* In2TeS [P4/mmm, tetragonal]: r²SCAN D(E) averaged from about 0.2 eV below to about 0.2 eV above E_F 0.335 states/eV per atom, avg. Fermi velocity v_F 9.475 10⁵ m/s
* LaGeSi [I-4m2]: GGA-PBE D(E) averaged from about 0.2 eV below to about 0.2 eV above E_F 0.434 states/eV per atom
* Ni2AuAlSb2 [R3m], -3.6% biaxial strain in the (0001) plane, other dimensions held: GGA-PBE D(E) averaged from about 0.2 eV below to about 0.2 eV above E_F 0.354 states/eV per atom
* GeSi4C5 [R3m], at 0.5 GPa: GFN1-xTB (tight binding) D(E) averaged from about 0.2 eV below to about 0.2 eV above E_F 0.193 states/eV per atom